First-principles data

According to r²SCAN+rVV10, against HSE06's band edges, interstitial H in KMgSb [P4/nmm] has a donor ionisation energy (EC − ED) of 1.01 eV, an interstitial hydrogen acceptor energy EA − EV of 0.88 eV and an ionisation energy of the defect's deepest level with respect to the closer band edge of 0.88 eV.
At the r²SCAN+rVV10, against HSE06's band edges level, a Zn atom occupying a Ga lattice site in CsGaSe2-mC16 shows a donor ionisation energy (EC − ED) of 3.54 eV, an acceptor ionization energy of the dopant of 1.07 eV and an ionisation energy of the defect's deepest level with respect to the closer band edge of 1.07 eV.